First-principles data

PBE predicts that orthorhombic BaSO4 (Cmcm, no. 63) has a density of 3.69 g/cm³, an energy above competing phases of 12 meV/atom and a cohesive energy of 5.13 eV/atom. As measured, BaSO4 (Pnma) has a density of 4.48 g/cm³ (298 K) and a cohesive energy of 2929 kJ/mol (298.15 K, enthalpy of atomisation at 298 K). r²SCAN predicts that rhombohedral Ba2Be2SnO6 (R-3m, no. 166) has an electronic permittivity by r2SCAN of 3.62. HSEsol predicts that monoclinic CaLu2Se4 (C2/m, no. 12) has a magnetic moment of 0.00 μB per atom. r²SCAN gives Li2NiH6 (P42/mnm) (no spin) a volume of 8.0 Å³ per atom. r²SCAN gives monoclinic Li3Mn2OsO6 (C2/m, no. 12) a volume of 9.6 Å³ per atom. r²SCAN+U gives AgUF6 (P42/mcm) a density of 5.98 g/cm³ and an energy above competing phases of -57 meV/atom. PBE gives La2Ni4B5 (C2/m) (no spin) a volume of 12.2 Å³ per atom. r²SCAN gives orthorhombic Na2IrH7 (Cmcm, no. 63) a magnetic moment of 0.00 μB per atom. r²SCAN predicts that Li2FeTeO6 (Pc) has a formation energy of -1.59 eV per atom. r²SCAN gives orthorhombic VW2Ir4Ga (Pmm2, no. 25) a shear modulus of 104 GPa and a Young's modulus of 280 GPa. r²SCAN gives tetragonal LaCoNiSi2 (I-4m2, no. 119) a formation energy of -0.73 eV per atom. HSE06 predicts that monoclinic Ca2La2GaBr5 (C2/m, no. 12) has a calculated band gap of 0.00 eV. r²SCAN predicts that trigonal Y2SnI2 (P-3m1, no. 164) (NM calculation) has a density of 4.97 g/cm³ and a cohesive energy of 4.12 eV/atom. r²SCAN gives tetragonal LiVH4 (P4/mmm, no. 123) (NM calculation) a formation energy of -0.21 eV per atom. r²SCAN+rVV10 gives La2CuAuSe4 (P21212) a formation energy of -1.51 eV per atom. r²SCAN gives trigonal CsRu(PO4)2 (P-3, no. 147) a largest atomic moment of 1.49 μB, a magnetisation of 0.00 T and a lead of parallel spins over the best other order of -33 meV per magnetic atom.